orthorhombic lithium metasilicate [No. 36] by GW (G0W0 from r²SCAN) => calculated band gap 9.0 eV
Cd3Al2Ge3O12 [Ia-3d] by G0W0 with spin-orbit coupling => calculated band gap 4.9 eV
orthorhombic aluminum molybdate [No. 60] by hybrid DFT (HSE06) => calculated band gap 5.4 eV
orthorhombic In₂Ag₂Sr [No. 62] by hybrid DFT (HSE06) => calculated band gap 0.0 eV